Calculated properties

ordered Al<sub>0.8</sub>Ga<sub>0.2</sub>N in I-4, No. 82 by DD-r2SCANH → calculated band-gap energy 5.43 eV
Li<sub>2</sub>SOH<sub>2</sub> in P1, No. 1, P1 atomic arrangement with 58% mixed pairs by DFT-HSE06 → calculated band-gap energy 4.85 eV